Calculated properties

1. Cu on In's site near the interface of amorphous HfO2 on amorphous In3GaZn2O8, 0.6 Å into the amorphous In3GaZn2O8 from interface 2, at a site bonded to 6 O: r²SCAN (remark: one site in one model; shallow levels aren't counted) stable charge state at the VBM of amorphous In₃GaZn₂O₈ 0.00 e, thermodynamically stable charge state for E_F at the a-In₃GaZn₂O₈ CBM -1 e